First-principles data

At the r²SCAN level, a thin film exposing the (100) face of Pt8Fe (slab thickness ca. 8 Å, Miller indices {110} in the underlying cubic lattice, Cu substitution at the outermost Pt positions) shows a magnetic moment of 0.50 μB/atom. According to BEEF-vdW, Ni2Fe3Mn [P4mm, #99] has a magnetic moment of 2.10 μB/atom.